DFT (PBEsol) predicts that vanadium substituting for tantalum (13-fold site) in a sheet of Ta2S (x_V = 6.25%) has a calculated gap between filled and empty levels of 0.000 eV. DFT-LDA predicts that Y2Ni2Ga (space group Immm) has a density of states within about 0.2 eV of the Fermi level of 0.740 states/eV per atom. HSE06 hybrid DFT predicts that a (1 0 0) slab of monoclinic ScHf2Zn9 (space group C2/m, monoclinic) (4.2 Å thick film) has a calculated band gap of 0.00 eV. PBEsol+DMFT predicts that copper substituting for cobalt (CuCo) in cubic TiFeCo4 (space group F-43m, cubic) (substituted fraction x = 1/16) has a largest lasting moment of a d shell in the paramagnet of 2.501 μB and a largest instantaneous moment of a d shell of 2.738 μB. HSE06 hybrid DFT gives a neutral In-on-Bi antisite in In2SbBi (space group I-42d) (32-atom cell, from the pure elements) (remark: doubtful: it includes the strain energy of another functional's geometry) a formation energy of 1.32 eV. DD-r2SCANH predicts that cubic Fr2ScInCl6 (space group Fm-3m, cubic) has a calculated widest gap near the Fermi level of 4.864 eV and a calculated gap between filled and empty levels of 4.864 eV. HSE06 hybrid DFT gives a neutral Au vacancy in NiAu2Sb6 (space group P-31m) (27-atom cell) a density of states within about 0.4 eV of the Fermi level of 0.373 states/eV per atom. r2SCAN meta-GGA gives a (1 0 0) slab of tetragonal MgZr2In (space group I4/mmm, tetragonal) (8.7 Å thick film) a work function of 3.83 eV. HSE06 hybrid DFT gives tetragonal NiCuZnAl (space group P4mm, tetragonal) a calculated band gap of 0.00 eV. HISS predicts that phosphorus substituting for carbon (PC) (next to 1 Nb and 3 Ta) in trigonal Ta2NbSiC4 (space group P3m1, trigonal) (substituted fraction x = 1/16) has a density of states within about 0.4 eV of the Fermi level of 0.274 states/eV per atom. r2SCAN meta-GGA predicts that Cu substituting for Rh in RhCoNiAl3 (space group P4mm) (1 in 4) has a density of states within about 0.4 eV of the Fermi level of 0.353 states/eV per atom, a spin polarisation near the Fermi level of 3.18 % and a largest spin moment on one atom of 0.851 μB. DFT (PBEsol) gives a (0 1 0) slab of monoclinic Cu2SiSe3 (space group Cc, monoclinic) (11.6 Å thick film) a calculated band gap of 0.23 eV. HSE06 hybrid DFT gives the (100) surface of Zr2RuGe2 (space group P4/mbm) (9.7 Å film) (remark: doubtful: it includes the strain energy of another functional's geometry) a surface energy of 2.15 J/m2. PET-OMat-S (machine-learned potential) predicts that Na substituting for Ca in CaCuPtGe2 (space group I-4m2) (1 in 5) has a substitution energy of 1.51 eV. r2SCAN meta-GGA gives monoclinic La3MoW2N6 (space group C2/m, monoclinic) a bulk modulus of 194 GPa. r2SCAN meta-GGA predicts that a neutral zinc antisite on the zirconium site (ZnZr) (13-fold site) in tetragonal Zr4AgZn (space group P4/mmm, tetragonal) (supercell of 24 atoms) has a density of states within about 0.4 eV of the Fermi level of 0.686 states/eV per atom. PET-MAD-S 1.6 (machine-learned potential) gives tetragonal MgY4In3 (space group I4/mmm, tetragonal) an elastic constant C44 of 43.93 GPa, a Poisson's ratio (Hill average) of 0.318, a longitudinal speed of sound in a polycrystal of 3.803 km/s, a transverse speed of sound in a polycrystal of 1.966 km/s and an elastic Debye temperature of 219.5 K. r2SCAN meta-GGA gives a neutral Si vacancy in Ca3Ni4Si4 (space group I-43m) (33-atom cell, from the pure elements) a formation energy of 1.50 eV. DFT (PBEsol) gives a (1 0 1) slab of tetragonal Ca3Al2O6 (space group I4/mmm, tetragonal) (7.2 Å thick film) an ionization energy of 5.12 eV. r2SCAN meta-GGA predicts that Sb substituting for Sn in MgRuIrSn (space group F-43m) (25% Sb) has a density of states within about 0.4 eV of the Fermi level of 0.250 states/eV per atom. DFT (PBEsol) predicts that a neutral nitrogen-site vacancy (VN) (site 1 of 3) in monoclinic Ti7CN6 (space group C2/m, monoclinic) (supercell of 42 atoms) has a density of states within about 0.4 eV of the Fermi level of 0.388 states/eV per atom. r2SCAN meta-GGA predicts that a (11-20) slab of trigonal BaZrPd2Sb2 (space group P-3m1, trigonal) (9.1 Å thick film) has a mean distance to the nearest neighbour of 2.783 Å, a distance between the film's outermost nuclei of 7.336 Å and a shortest distance between two atoms of 2.607 Å. r2SCAN meta-GGA predicts that lead substituting for silicon (PbSi) (site 2 of 9) in orthorhombic ordered Ge0.5Si4.5C (space group Pmm2, orthorhombic) (substituted fraction x = 1/36) has a substitution energy of 2.24 eV. r2SCAN meta-GGA predicts that Au substituting for In in InSb (space group P3m1) (1 in 18) (remark: doubtful) has a substitution energy of 1.18 eV.